Computed values

When fluorine on a lattice site in trigonal Te is calculated with HSE06, the E_CBM - E(+/0) is 0.36 eV and the E_CBM - E(0/-) is 0.33 eV. We ran r²SCAN with HSE06 band edges on chlorine incorporated on the oxygen sublattice in HgCdO2 (space group C2/m) (remark: further charges may be stable; The perfect crystal gains by a distortion that a defect or a carrier set off in another calculation, so it is probably unstable at 0 K, and these numbers are for the undistorted form) and found that its E_CBM - E(+/0) is 0.07 eV. When zirconium incorporated on the lanthanum sublattice in orthorhombic LaScO3 (space group Pnma) is calculated with r²SCAN with HSE06 band edges, the E_CBM - E(0/-) is 0.52 eV. When Fe on Hf's site in Hf2ON2 (space group I4/mmm) is calculated with r²SCAN with HSE06 band edges, the E_CBM - E(-/2-) is 0.22 eV.